| Formula | Case | Functional | Remark | Energy of the transition state with respect to the separated reactants [eV] | Energy barrier with respect to the adsorbed state [eV] | Final-state energy with products adsorbed, relative to reactants at infinite separation [eV] | Reaction energy between isolated reactants and isolated products [eV] |
|---|---|---|---|---|---|---|---|
| amorphous SiO₂ with 4.1 OH per 100 Å² of surface | reaction O-[C5H15N2Si]* + HfCl4 → O-HfCl3* + [C5H15N2Si]Cl at a full inhibitor layer of tris(dimethylamino)(methyl)silane (bound by SiMe(NMe2)3 + H* → SiC5H15N2* + C2H7N; 1.4 per nm²), less one molecule per cell,, in-plane cell area 1.45 nm² | ωB97M-V//r2SCAN+rVV10 | not checked against measurements; one patch of a glass that a learned potential made; the slab has a lower form | 0.22 | 1.81 | -0.67 | 0.53 |